DFT results

According to DFT (PBEsol), the (11-20) surface of MoP [P-6m2] (6.4 Å film) has an average DOS within approximately ±0.2 eV of the Fermi level of 0.752 states/eV per atom.
At the r2SCAN meta-GGA level, monoclinic ZrLi2O3 (010) (9.1 Å thick film) shows an ionization potential (IP) of 5.69 eV.
At the DFT (PBEsol) level, the (0001) surface of RhPd2 [P-3m1] (13.5 Å film) shows an E_surf of 1.70 J/m^2.
According to HSE06@PBE, ZnPbSSe [P6_3mc, no. 186] has a calculated direct band gap of 1.950 eV.
At the PET-OMat-S (machine-learned potential) level, CdAs (010) [Pbca, no. 61] (3.9 Å thick film) shows an E_surf of 0.32 J/m^2.
According to DFT (PBEsol), the (010) surface of Bi3SbSeTe5 [Cm] (6.5 Å film) has an E_surf of 0.41 J/m^2.
At the DFT (PBEsol) level, Hf2Zr3TaN6 [P3m1] shows an average DOS within approximately ±0.4 eV of the Fermi level of 0.288 states/eV per atom.
According to PBE+D3(BJ), a Cl_Te center (next to 3 Sc) in ScSbSeTe2 [R3m, no. 160] (12.5% Cl-doped) has an a-axis lattice constant of 4.010 angstrom, a lattice parameter c of 29.47 angstrom, a mean distance between the dopant and its 3 nearest neighbours of 2.660 angstrom and a relative change in mean atomic volume of -1.400 %.
At the DFT-LDA level, a two-dimensional (2D) nanosheet of MoTiTe4 [Pmn2_1, no. 31] (layer count 2) (remark: doubtful) shows an E_vac − EF of 5.18 eV.
At the DFT-LDA level, NiAs2 (311) [Fm-3m, no. 225] (8.8 Å thick film) shows an E_surf of 1.17 J/m^2.
According to DFT (PBEsol), In5GaAl4As2Sb8 [C2] has an E_form of -0.11 eV atom⁻¹.
At the DFT-LDA level, MoTiS4 [Cm, no. 8] shows a K0 of 68 GPa.